Crystal	Space group	System	Theory	Remark	Result
β-Ga2O3	C2/m	C on O's site next to Fe on Ga's site, in its lowest form at each charge	HSE06 hybrid DFT	the pair may not be bound; the supercell may bias an open shell's anisotropy; not checked against measurements	slope of the formation energy with tensile biaxial strain in the (001) plane (charge 0) -265 meV/%; slope of the formation energy with tensile strain under uniaxial stress along [100] (charge 0) -116 meV/%
baddeleyite-type hafnia	-	calcium–titanium defect pair (Ca_Hf–Ti_Hf), ground-state structure at each charge state q	HSE06 hybrid DFT	the pair may not be bound; the supercell may bias an open shell's anisotropy; not checked against measurements	slope of the formation energy with tensile biaxial strain in the (001) plane (charge -3, Fermi level at the valence band top) -228 meV/%; slope of the formation energy with tensile strain under uniaxial stress along [100] (charge -3, Fermi level at the valence band top) -160 meV/%
bixbyite indium(III) oxide	-	nitrogen–zinc defect pair (N_O–Zn_In), ground-state structure at each charge state q	HSE06 hybrid DFT	not checked against measurements	slope of the formation energy with tensile biaxial strain in the (001) plane (charge +4, Fermi level at the valence band top, minimum over orientations) -210 meV/%; slope of the formation energy with tensile biaxial strain in the (001) plane (charge +4, Fermi level at the valence band top, maximum over orientations) -139 meV/%; slope of the formation energy with tensile strain under uniaxial stress along [110] (charge +4, Fermi level at the valence band top, minimum over orientations) -97 meV/%; slope of the formation energy with tensile strain under uniaxial stress along [110] (charge +4, Fermi level at the valence band top, maximum over orientations) -20 meV/%
magnesia (MgO)	Fm-3m, no. 225	gallium–lithium defect pair (Ga_Mg–Li_Mg), ground-state structure at each charge state q	HSEsol	the supercell may bias an open shell's anisotropy; not checked against measurements	slope of the formation energy with tensile biaxial strain in the (001) plane (charge +1, Fermi level at the valence band top, minimum over orientations) 8 meV/%; slope of the formation energy with tensile biaxial strain in the (001) plane (charge +1, Fermi level at the valence band top, maximum over orientations) 26 meV/%; slope of the formation energy with tensile strain under uniaxial stress along [110] (charge +1, Fermi level at the valence band top, minimum over orientations) -4 meV/%; slope of the formation energy with tensile strain under uniaxial stress along [110] (charge +1, Fermi level at the valence band top, maximum over orientations) 13 meV/%
cubic yttria	Ia-3, no. 206	calcium–hydrogen defect pair (Ca_Y–H_i), ground-state structure at each charge state q	HSE06 hybrid DFT	the supercell may bias an open shell's anisotropy; not checked against measurements	slope of the formation energy with tensile biaxial strain in the (001) plane (charge +1, Fermi level at the valence band top, minimum over orientations) -97 meV/%; slope of the formation energy with tensile biaxial strain in the (001) plane (charge +1, Fermi level at the valence band top, maximum over orientations) 10 meV/%; slope of the formation energy with tensile strain under uniaxial stress along [110] (charge +1, Fermi level at the valence band top, minimum over orientations) -51 meV/%; slope of the formation energy with tensile strain under uniaxial stress along [110] (charge +1, Fermi level at the valence band top, maximum over orientations) 4 meV/%
Si2N2O	Cmc21	C on N's site next to C on N's site, in its lowest form at each charge	HSE06 hybrid DFT	the supercell may bias an open shell's anisotropy; not checked against measurements	slope of the formation energy with tensile biaxial strain in the (001) plane (charge -1, Fermi level at the valence band top) -135 meV/%; slope of the formation energy with tensile strain under uniaxial stress along [100] (charge -1, Fermi level at the valence band top) -55 meV/%
HfZrO4	Pc	F on O's site next to Ta on Hf's site, an ordered alloy, in its lowest form at each charge	r2SCAN meta-GGA	the pair may not be bound; the supercell may bias an open shell's anisotropy; not checked against measurements	slope of the formation energy with tensile biaxial strain in the (001) plane (charge +1, Fermi level at the valence band top) 23 meV/%; slope of the formation energy with tensile strain under uniaxial stress along [100] (charge +1, Fermi level at the valence band top) -5 meV/%
hexagonal lanthana	P-3m1, no. 164	hafnium–vacancy defect pair (Hf_La–V_O), ground-state structure at each charge state q	r2SCAN meta-GGA	the supercell may bias an open shell's anisotropy; not checked against measurements	slope of the formation energy with tensile biaxial strain in the (001) plane (charge +2, Fermi level at the valence band top) 268 meV/%; slope of the formation energy with tensile strain under uniaxial stress along [100] (charge +2, Fermi level at the valence band top, minimum over orientations) 50 meV/%; slope of the formation energy with tensile strain under uniaxial stress along [100] (charge +2, Fermi level at the valence band top, maximum over orientations) 54 meV/%
low quartz (silicon dioxide)	-	carbon–gallium defect pair (C_Si–Ga_Si), ground-state structure at each charge state q	HSE06 hybrid DFT	the supercell may bias an open shell's anisotropy; not checked against measurements	slope of the formation energy with tensile biaxial strain in the (001) plane (charge 0) 9 meV/%; slope of the formation energy with tensile strain under uniaxial stress along [100] (charge 0, minimum over orientations) -35 meV/%; slope of the formation energy with tensile strain under uniaxial stress along [100] (charge 0, maximum over orientations) 78 meV/%
alpha-Al2O3	R-3c	Ga on Al's site next to La on Al's site, in its lowest form at each charge	DD-r2SCAN	the supercell may bias an open shell's anisotropy; not checked against measurements	slope of the formation energy with tensile biaxial strain in the (001) plane (charge +1, Fermi level at the valence band top) -621 meV/%; slope of the formation energy with tensile strain under uniaxial stress along [100] (charge +1, Fermi level at the valence band top, minimum over orientations) -262 meV/%; slope of the formation energy with tensile strain under uniaxial stress along [100] (charge +1, Fermi level at the valence band top, maximum over orientations) -186 meV/%
m-zirconium dioxide	-	magnesium–nitrogen defect pair (Mg_Zr–N_O), ground-state structure at each charge state q	DD-r2SCAN	the supercell may bias an open shell's anisotropy; not checked against measurements	slope of the formation energy with tensile biaxial strain in the (001) plane (charge 0) 15 meV/%; slope of the formation energy with tensile strain under uniaxial stress along [100] (charge 0) -51 meV/%
tetragonal germania	-	aluminum–gallium defect pair (Al_Ge–Ga_Ge), ground-state structure at each charge state q	HSEsol	the supercell may bias an open shell's anisotropy; not checked against measurements	slope of the formation energy with tensile biaxial strain in the (001) plane (charge -1, Fermi level at the valence band top) -59 meV/%; slope of the formation energy with tensile strain under uniaxial stress along [100] (charge -1, Fermi level at the valence band top) -15 meV/%
hafnon (hafnium orthosilicate)	-	nitrogen–phosphorus defect pair (N_O–P_Si), ground-state structure at each charge state q	HSE06 hybrid DFT	the supercell may bias an open shell's anisotropy; not checked against measurements	slope of the formation energy with tensile biaxial strain in the (001) plane (charge +1, Fermi level at the valence band top) -38 meV/%; slope of the formation energy with tensile strain under uniaxial stress along [100] (charge +1, Fermi level at the valence band top, minimum over orientations) -32 meV/%; slope of the formation energy with tensile strain under uniaxial stress along [100] (charge +1, Fermi level at the valence band top, maximum over orientations) -4 meV/%
rhombohedral LAO	R-3c, no. 167	magnesium–vacancy defect pair (Mg_Al–V_O), ground-state structure at each charge state q	DD-r2SCAN	rough, as the host's stress is far from linear; the supercell may bias an open shell's anisotropy; not checked against measurements	slope of the formation energy with tensile biaxial strain in the (001) plane (charge 0) -99 meV/%; slope of the formation energy with tensile strain under uniaxial stress along [100] (charge 0, minimum over orientations) -62 meV/%; slope of the formation energy with tensile strain under uniaxial stress along [100] (charge 0, maximum over orientations) -2 meV/%